According to HISS, the N2 interstitial in amorphous InGaZnO4 with a low mass density of 4.75 g cm⁻³ (E_C − E_F = 0 eV, reference: N2(g)) (remark: a learned potential made the glass; not checked against measurements; without dispersion) has a standard deviation over sites beside voids of the formation energy (charge 0) of 0.04 eV.